Simulation summary

F6 Ga1 In1 Sr1 [P312, trigonal] / DFT (r2SCAN) (remark: has imaginary modes) / most negative phonon frequency: -39 cm^-1 / phonon cutoff frequency: 510 cm^-1 / highest zone-center longitudinal optical phonon frequency: 505 cm^-1